the reaction PFO* → PF* + O* on Pt(111) was studied in harmonic transition-state theory on rev-vdW-DF2 (remark: this method missed its lab check on barriers), where its lg(k_fwd/s⁻¹) at 200 °C equals -7.1, its lg(k_fwd/s⁻¹) at 300 °C equals -3.7, its lg(k_fwd/s⁻¹) at 400 °C equals -1.2 and its log10 of the backward rate constant in site⁻¹ s⁻¹ at 300 °C and unit coverages equals 2.5.
In-on-Hf substitutional defect near the amorphous HfO2/amorphous In2O3 heterointerface (0.4 Å into the amorphous HfO2 from interface 1, at a site bonded to 6 O) was studied in TASK (remark: one site in one model; a metastable level in HSE06; not converged with the cell's size; the same calculation in HSE06 missed its lab check), where its trap energy E_T − E_V for the 0/-1 transition, with respect to the a-In2O3 valence band equals 0.50 eV.
Substitutional Zn on the Ga site neighboring substitutional Zr on the Ga site (Zn_Ga–Zr_Ga) in beta-Ga2O3 (in its lowest form at each charge) was studied in DD-r2SCAN (remark: not checked against measurements), where its trace of the relaxation volume tensor for q = +1, E_F at the VBM equals 12.3 Å^3 and its relaxation volume in charge state +1 with the Fermi level at the conduction band minimum equals 19.5 Å^3.
Within PBEsol at r2SCAN's lattice, As on the Ga site neighboring substitutional O on the As site (As_Ga–O_As) in cubic AsGa (charge +1, C3v symmetry, local vibrational mode: the only one, 2-fold degenerate) is found to have a vibrational wavenumber in the harmonic approximation using a cell with 64 sites and a single k point of 407 1/cm.
Ga_Si near the SiO2/Al0.25Ga0.75N polar-face interfaces (5.8 Å into the amorphous SiO2 from interface 2, the N face, (000-1), of Al0.25Ga0.75N against SiO2, at a site bonded to 4 O) was studied in HISS (remark: one site in one model; a metastable level in HSE06; includes a wider rearrangement of the stack; involves a charge at which the stack's own anions bond to each other; the same calculation in HSE06 missed its lab check), where its (+1/0) charge transition level above the VBM of Al0.25Ga0.75N equals 1.25 eV.
Ge-doped Zn2SnO4 (P4122) with 3.12% of the Zn sites substituted (7.7×10²⁰ cm⁻³) (periodic array of neutral dopants, site beside 6 O, at the undoped r2SCAN lattice, site symmetry 2, no spin-orbit coupling) was studied in LAK on r2SCAN geometries (remark: the same calculation in HSE06 missed its lab check; another form is close in energy, and other methods may prefer it; the Fermi level is uncertain), where its E_F − E_V equals 3.496 eV and its blue shift of the absorption edge equals 1.224 eV.
a Ge vacancy near the SiO2/Si0.75Ge0.25(001) interface (Si0.75Ge0.25 strained to Si) (4.7 Å into the Si0.75Ge0.25 from interface 2, at a site bonded to 1 Ge + 3 Si) was studied in r2SCAN (remark: one site in one model; one charge is only metastable; the defect moves or rebonds away from this site; not converged with the cell's size; the same calculation in HSE06 missed its lab check), where its (-1/-2) charge transition level above the VBM of Si0.75Ge0.25 equals 0.60 eV.
Within PBE0-D3(BJ) on r2SCAN+rVV10 geometries, the reaction Si-Si + HCl → Si-Cl + H-Si of one molecule with one Si-Si bond in hydrogenated amorphous silicon, with 10% H (modelled as H12Si108) (lowest found in a search over such bonds) (remark: barely checked against measurements; a learned potential made the glass; some cells of the glass have a lower form; probably about 0.2 eV too low, to judge by coupled cluster on molecules; the molecule may have easier ways to react; the attacked bond doesn't fully break) is found to have a TS energy (relative to the isolated molecule and bare glass) of -0.07 eV.
Within LAK on r2SCAN geometries, an O atom (bonded to 3 In and 2 Zn at 2.00 to 2.54 Å) in amorphous indium zinc oxide with an atomic In:Zn ratio of 2:1 (defect-free, quenched sample 5) (remark: such values missed their lab check; a learned potential made the glass) is found to have a ¹⁷O quadrupolar coupling constant C_Q of 2.45 MHz.
MgZnO2 in space group Pmc2₁ doped to 2.6×10²¹ cm⁻³ with Ce on the Mg sublattice (12.5% of sites) (ordered alloy, periodic array of neutral dopants, at the undoped r2SCAN lattice, no spin-orbit coupling) was studied in r2SCAN (remark: not checked against measurements), where its E_V(doped) − E_V(undoped) with the host cores aligned equals -0.106 eV, its Bloch character retained by the valence band edge equals 87 %, its Ce character of the VBM equals 0.4 %, its valence-band-edge spin splitting ΔE_v (minority − majority) equals 0.001 eV, its conduction-band shift ΔE_c relative to the undoped crystal, aligned at the host cores equals -0.016 eV and its conduction-band-edge spectral weight after doping equals 88 %.
Within transition-state theory with Eckart tunneling on CCSD(T)//ωB97X-D3(BJ), the gas-phase protolysis SiH(CH3)3 + CH3C(O)OH → SiH(CH3)2(OC(CH3)(O)) + CH4 (remark: the same calculation in ωB97M-V missed its lab check on rates) is found to have a log10 of the bimolecular rate constant in cm³/(molecule·s) at 100 °C (high-pressure limit) of -37.6, a log10 of the bimolecular rate constant in cm³/(molecule·s) at 200 °C (high-pressure limit) of -33.0, a log10 of the bimolecular rate constant in cm³/(molecule·s) at 300 °C (high-pressure limit) of -29.8 and a log10 of the bimolecular rate constant in cm³/(molecule·s) at 400 °C (high-pressure limit) of -27.6.
The reaction Hf-O + H2S → Hf-SH + H-O of one molecule with one Hf-O bond in HfSiO4 glass (lowest found in a search over such bonds) was studied in r2SCAN on r2SCAN+rVV10 geometries (remark: barely checked against measurements; a learned potential made the glass; probably about 0.2 eV too low, to judge by coupled cluster on molecules; the search is unsure in glasses with a metal; the attacked bond doesn't fully break; a higher saddle may lie on the way), where its TS energy (relative to the isolated molecule and bare glass) equals 0.06 eV.
Within RPBE on rescaled r2SCAN geometries, B at a vacancy trap on the Ta sublattice of trigonal CTa2 [P-3m1, #164] (B next to 1 C and 4 Ta) (remark: not checked against measurements) is found to have a binding energy of interstitial boron to the vacancy excluding ZPE (positive for attraction) of 1.16 eV and a B–vacancy binding energy (relative to interstitial B, positive for attraction, with r2SCAN ZPE correction) of 1.20 eV.
Within r2SCAN, oxygen vacancy near the a-Y2O3/a-SiO2 interface (1.3 Å into the amorphous Y2O3 from interface 1, total charge 0, reaction: among the atoms of the O vacancy + H2, a step that breaks Y-O, Y-H, Y-O and Y-H and forms Y-H, Y-O, Y-H and Y-H) (remark: one path at one site in one model; a more direct path may be much lower; an end point may not be fully relaxed; more than one step, with one saddle converged; the path dips below its end; only H's modes are counted, with one too many at the saddle; not checked against measurements) is found to have a zero-point energy contribution to the forward reaction barrier for hydrogen (¹H) of -0.004 eV, a zero-point energy of the transition state minus that of the reactant state, with deuterium of -0.003 eV, a zero-point energy correction to the reverse barrier for hydrogen of -0.041 eV, a ΔE_ZPE,rev (D) of -0.029 eV, a ZPE(final state) − ZPE(initial state), H isotope of 0.038 eV and a ΔZPE of reaction for D of 0.027 eV.
Within LAK on r2SCAN geometries, an O atom (bonded to 3 Ga; 2.82 Å from the defect) at an O vacancy holding one H (charge +1; as H on metal; the missing O was bonded to 2 Ga and 1 Zn; nearest metals Ga at 1.7 Å, Zn at 2.0 Å, Ga at 2.5 Å, Zn at 2.9 Å and Ga at 3.1 Å) in amorphous Ga-Zn oxide (Ga:Zn = 2:1) (remark: such values missed their lab check; a learned potential made the glass; includes a lasting rearrangement of the glass) is found to have a ¹⁷O quadrupolar coupling constant C_Q of 4.89 MHz.
An O atom (bonded to 1 In and 2 Ga; 2.64 Å from the defect) at interstitial H (charge +1; as a hydroxyl; nearest metals Zn at 2.4 Å, Ga at 2.5 Å, Ga at 2.5 Å, In at 2.7 Å and In at 2.8 Å) in non-crystalline In–Ga–Zn oxide with [In]:[Ga]:[Zn] = 1:4:1 was studied in HSE06 on r2SCAN geometries (remark: such values missed their lab check; a learned potential made the glass), where its ¹⁷O quadrupolar coupling constant C_Q equals 5.72 MHz.